[DD-RSH-CAM] monoclinic Mg3CdZnSeTe4 (Cm, #8): calculated smallest direct gap = 2.698 eV
[PBEsol+D3(BJ)] In3AlP2As2 (P3m1): volume = 25 Å³/atom
[revTPSS] cubic La6Al2NO (Fm-3m, #225) (remark: doubtful): electronic DOS in a window of about ±0.2 eV centered on the Fermi energy = 0.450 states/eV per atom
[HSE06] monoclinic FrK2AgAu2Bi2 (C2/m, #12): ΔHf = -0.4 eV per atom
[PBEsol] HgZn4Te5 (R3m): electron effective mass m* = 0.05 m_e
[PBEsol] orthorhombic FeCoSi (Pnma, #62) (remark: doubtful: the run may have ended in a false, metastable or unconverged electronic or spin state): magnetization M = 0.6 μB/atom
[HSE06+D3] orthorhombic GeH3Cl (monochlorogermane) (Cmc21, #36), external pressure of 3 GPa: volume = 13 Å³/atom
[SCAN] trigonal In4Ga2P3As3 (P3m1, #156): volume = 25 Å³/atom
[r2SCANh] Sr3Ca3As4Bi2 (P-62m): calculated energy gap = 0.3 eV
[PBEsol] Mn2Au5 (C2/m), no spin: electronic DOS in a window of about ±0.4 eV centered on the Fermi energy = 1.107 states/eV per atom, energy relative to the FM-initialized state = 1224 meV per Mn atom
[rSCAN] cubic RuNi3 (Pm-3m, #221), in the unit cell of RuPd3: electronic DOS in a window of about ±0.2 eV centered on the Fermi energy = 0.851 states/eV per atom, Fermi velocity averaged over the Fermi surface = 2.750 10⁵ m/s, spin polarisation in the vicinity of the Fermi level = -69.73 %, maximum atom-resolved spin moment = 2.163 Bohr magnetons
[RPA@r2SCAN] tetragonal WCu2Al (P4/mmm, #123): ΔHf = 0.1 eV per atom
[MS1] Y8ON (C2), +1.5% biaxial strain in the (010) plane: calculated energy gap = 0.0 eV
[r2SCAN] rhombohedral Mn4Co8Sn3Si (R-3m, #166): magnetization M = 1.3 μB/atom
[revTPSS] cubic RbCdCl3 (Pm-3m): calculated energy gap = 2.1 eV
[PBEsol] Nb3Ru4Pt (I4/mmm): ΔHf = -0.2 eV per atom